{"formula": "ordered Mg0.25Zn0.75O", "sg": "Cc", "xc": "rigid-ion Morse (force field)", "relative energy vs. Pm ordering [meV/atom]": 0.032}
{"formula": "NbTaO5", "sg": "P1", "case": "P1 ordering, 33% unlike pairs", "xc": "rSCAN", "remark": "doubtful: it includes the strain energy of another functional's geometry", "relative energy vs. Pm ordering [meV/atom]": 2.390}
{"formula": "ordered GeS0.5Se0.5", "sg": "Pmn21", "xc": "LDA", "relative energy vs. Pm ordering [meV/atom]": 0.885}
{"formula": "ordered Ga0.75Al0.25Sb", "sg": "Cm", "case": "Cm ordering, 46% unlike pairs", "xc": "PBEsol", "relative energy vs. Pm ordering [meV/atom]": 0.181}
{"formula": "ordered GeSe0.75S0.25", "sg": "P-1", "xc": "r²SCAN", "remark": "doubtful: it includes the strain energy of another functional's geometry", "relative energy vs. Pm ordering [meV/atom]": -0.692}
{"formula": "ordered PbS0.375Se0.625", "sg": "P2/m", "xc": "MACE-MPA-0 (machine-learned potential)", "relative energy vs. Pm ordering [meV/atom]": -0.471}